Calculated properties

| Crystal | Space group | Method | E_form [eV atom⁻¹] | measured |
|---|---|---|---|---|
| CuInTe₂ | No. 26 | r²SCAN+rVV10 | -0.32 | CuInTe2 (I-42d): formation enthalpy -107.1 kJ/mol |
| YOs2B2 | Fddd | r2SCAN | -0.54 | - |
| LaBi₈Fe₇(BO₃)₁₆ | No. 148 | r²SCAN+U | -2.19 | - |
| Hf₃₁WO₆₄ | No. 111 | r2SCAN | -3.69 | - |
| Cs₃Cu₂Cl₅ | No. 62 | r2SCAN | -1.62 | - |
| Li₂CaHgAl₆Si₆O₂₄ | No. 147 | r2SCAN | -2.96 | - |
| KTaSi₂O₇ | No. 127 | r2SCAN | -3.01 | - |
| Na₂Sr₃LaCuZn₄GeSi₄ | No. 160 | r²SCAN+rVV10 | -0.45 | - |
| Y8ON7 | Fm-3m | r2SCAN | -2.15 | - |
| TaZnAl₂ | No. 123 | r2SCAN | -0.04 | - |
| Tl2Ti4O9 | P-1 | r²SCAN+rVV10 | -2.87 | - |
| Sr2SnSe3 | C2/c | r2SCAN | -1.70 | - |
| LaRuGe | No. 129 | r2SCAN | -0.75 | - |
| Mg₈AlTe₆Se₃ | No. 1 | HSEsol | -1.02 | - |
| CdZn3TeSe3 | R3m | r²SCAN+rVV10 | -0.70 | - |
| La₂Hf₂O₇ | No. 4 | HSE06 | -3.64 | - |